DFT results

compound & space group & system & functional & remark & result \\
\hline
amorphous 2:1:3 indium-gallium-zinc oxide & - & Zn atom (bonded to 4 O at 1.94 to 1.97 Å), quenched structure 6, no defects & r2SCAN with semicore states & such values missed their lab check; a learned potential made the glass & C_Q (e²qQ/h) of ⁶⁷Zn 18.9 MHz \\
diffusion of Ir along the coincidence interface between Rh(111) and Ti-terminated TiN(111) & - & lattices matched 16:13 by surface cells, in-plane rotation 13.9°, TiN lattice strained to fit by -0.4% and -0.4% & RPBE & the same calculation in r2SCAN missed its lab check; an idealized interface; metastable, as the host can rebuild around the defect & sum of migration energy along [1̄01] and any defect formation energy 3.18 eV; sum of migration energy along [12̄1] and any defect formation energy 3.18 eV; minimum activation energy over directions, referenced to bulk diffusion -0.61 eV; difference between grain-boundary and bulk activation energies plus segregation energy (lowest-barrier direction) -0.66 eV \\
reactant complex of the gas-phase ligand exchange Pt(acac)2 + BCl3 → Pt(acac)Cl + BCl2OC(CH3)(CHC(CH3)(O)) & - & singlet; acac: acetylacetonate & PW6B95-D3(BJ)//ωB97X-D3(BJ) & not checked against measurements & enthalpy change from the free reactants at 298 K -13.1 kJ/mol \\
outward N diffusion at Ru(101̄0) & - & adsorbate density 4.3 N nm⁻² (3/cell), subsurface-to-surface path of the weakest-bound atom between its lowest-energy sites, initial depth up to 2.15 Å, remaining adsorbates on the surface & BEEF-vdW + harmonic transition-state theory on rescaled rev-vdW-DF2 geometries and vibrations & not checked against measurements & log₁₀(k/s⁻¹) at 200 °C 12.7; log₁₀(k/s⁻¹) at 300 °C 12.8; log₁₀(k/s⁻¹) at 400 °C 12.8 \\
wurtzite AlN & P63mc & Be on Al's site next to a vacancy of N, charge +1, spin 1/2, about Cs symmetry, nucleus: Al with 4 N at 1.88 to 1.91 Å, 3.11 Å from the atom with the most spin & DD-PBE0 on HSE06 geometries & the isotropic part lacks core polarization & ²⁷Al isotropic hyperfine coupling constant 6.74 MHz; ²⁷Al anisotropic hyperfine constant b (A∥ = a + 2b) 0.36 MHz \\
amorphous Ga-Zn-O with Ga:Zn = 1:1 & - & O atom (neighbours Zn at 1.82 Å (which has 3 O), Zn at 1.86 Å (4 O), Zn at 1.97 Å (4 O); 3.28 Å from the defect) at an O vacancy (charge 0; the missing O was bonded to 2 Ga and 2 Zn; nearest metals Ga at 1.4 Å, Ga at 1.6 Å, Zn at 2.3 Å, Zn at 2.8 Å and Zn at 2.9 Å) & r2SCAN with a full core hole & such values missed their lab check; a learned potential made the glass & defect-induced shift of the same atom's O K-edge onset -0.51 eV; shift in the center of gravity of the O K-edge absorption relative to the same atom without the defect 0.14 eV \\
Li-P co-doped wurtzite AlN with 12.5% Li and 12.5% P on the cation sites & - & stress-free, single Al₃₆Li₆P₆N₄₈ special quasirandom structure, collective polarization reversal through the hexagonal-BN-like intermediate & r2SCAN+rVV10 & this method missed its lab check; real films switch at far lower fields & intrinsic coercive field for forward switching, from the steepest slope of the energy path 20.7 MV/cm; Ec (intrinsic, max. path slope, backward) 27.9 MV/cm \\
3C-SiC & F-43m & Cr on Si's site, 3C polytype, charge +1, spin 1/2, about D2d symmetry, nucleus: C with 4 Si at 1.88 to 1.89 Å, 3.62 Å from the atom with the most spin, mean of 8 alike & DFT-HSE06 & - & carbon-13 contact hyperfine coupling 0.60 MHz; axial component b of the carbon-13 hyperfine tensor (A∥ = a + 2b) 0.50 MHz; net unpaired spin inside the atomic Voronoi polyhedron 0.000 electrons \\
glassy TeO₂ & - & reaction Te-O + H2O → Te-OH + H-O of one molecule with one Te-O bond, arithmetic mean across 3 typical bonds & PBE0-D3(BJ) on r2SCAN+rVV10 geometries & barely checked against measurements; a learned potential made the glass; probably about 0.2 eV too low, to judge by coupled cluster on molecules; many such bonds gave no path; at some sites the attacked bond doesn't fully break & ETS (vs. free gas + empty glass) 1.13 eV; energy barrier relative to the most stable pre-reaction complex at the bond 1.33 eV \\
aqueous reaction [Mo(H₂O)₆]3+ + C₂H₄O₇P₂4- ⇄ [Mo(C₂H₄O₇P₂)(H₂O)₄]- + 2 H₂O & - & ligand, in any protonation state: 1-hydroxyethane-1,1-diphosphonate & ωB97M-V/SMD//B3LYP-D4 with 12 explicit outer waters & this method missed its lab check; the method's mean absolute error on like measurements is 2.5 log units & common logarithm of the equilibrium binding constant at 25 °C 21.5; standard free energy of reaction (ΔG°_r, 25 °C) -122.9 kJ/mol \\
ZrN & Fm-3m & Ar migration by the interstitial mechanism, at rest Ar takes a site of N and pushes that atom out, under 1 bar of Ar, as if the solution stayed dilute and no compound formed & r2SCAN + harmonic transition-state theory & not checked against measurements; the small cell strains the interstitial, raising its energy; the small cell strains the saddle, raising its energy; one saddle of the network is mostly a move of host atoms, with an assumed prefactor & common logarithm of the permeability coefficient in atoms per metre per second at 100 °C -178.6; common logarithm of the permeability coefficient in atoms per metre per second at 400 °C -92.2; common logarithm of the permeability coefficient in atoms per metre per second at 800 °C -52.1 \\
W_2/H:Ge(100)-(2×1), each dimer atom singly H-capped & - & lowest-energy configuration found, surface reaction allowed & DFT-PBEsol & the same calculation in r2SCAN+rVV10 missed its lab check; an atom lies within the surface; includes the cost of raising sunken adatoms to the surface; it reacts with the surface, and a lower structure may well be missing & binding energy per atom relative to isolated adatoms (positive = bound) 0.28 eV \\